Simulation summary

formula  system  functional  remark  ⁷¹Ga quadrupolar coupling constant C_Q [MHz]
amorphous ternary oxide containing indium and gallium in a mole ratio of 1 to 5  Ga atom (bonded to 5 O; 3.77 Å from the defect) at interstitial H (charge +1; as a hydroxyl; nearest metals Ga at 2.3 Å, Ga at 2.6 Å, Ga at 2.8 Å, Ga at 2.8 Å and Ga at 2.8 Å)  HSE06 on r²SCAN geometries  such values missed their lab check; a learned potential made the glass; the sign means little, as η is near 1  -22.0